Computed values

At the PET-OMat-S (machine-learned potential) level, neutral antisite W on the Ge sublattice (WGe) in WGeSi [No. 107] (27-atom host supercell, chemical potentials taken from the elemental phases) shows an E_f of 1.82 eV.

According to DFT-LDA, neutral F in an interstitial position (F_{i}) in Si [No. 217] (46-atom host supercell, chemical potentials taken from the elemental phases) has an E_f of -2.49 eV.